crystal & space group & case & theory & remark & result \\
\hline
La$_{4}$Ag$_{3}$Zn & P4/mmm, no. 123 & at a pressure of 8 GPa & WC & - & volume 23 Å³ per atom \\
Ga$_{4}$AlN$_{2}$As$_{3}$ & R3m, no. 160 & - & PET-MAD-S 1.6 (machine-learned potential) & - & ΔE$_{f}$ -0.3 eV atom⁻¹ \\
ScAu4Al & F-43m & - & SevenNet-0 (machine-learned potential) & without LO-TO splitting & ω$_{max}$(Γ) 258 cm-1 \\
LaTi2PdRh & Fmm2 & - & optB88-vdW & doubtful: it includes the strain energy of another functional's geometry & mixing energy relative to LaTi$_{2}$Rh$_{2}$ and LaTi$_{2}$Pd$_{2}$ in the I4/mmm structure -14.76 meV per atom \\